| formula | symmetry | theory | electron effective mass m* [m_0] |
|---|---|---|---|
| Ba₃Bi₂O₈ | No. 166 | DFT-r2SCAN | 0.37 |